Simulation summary

We ran PBEsol on ordered Sn0.25Si0.75C [P3m1] and found that its cell parameter a is 3.199 angstrom and its length of lattice vector c is 10.54 angstrom.
When an InScO3(11-20) slab [P3m1] (slab thickness = 10.1 Å) is calculated with r2SCAN, the electron affinity (EA) is 2.34 eV.
We ran TASK on Sc-site Sn (SnSc) in GaScAl2O6 [R3] (1 of 4 replaced) and found that its total spin magnetic moment of the cell is 1 μB and its maximum spin magnetic moment on a single atom is 0.355 μB.
We ran PBE on a neutral La vacancy (VLa) in LaCo2C2 [I4/mmm] (simulation box of 25 atoms) and found that its electronic density of states near the Fermi level (within about 0.4 eV) is 0.382 states/eV per atom.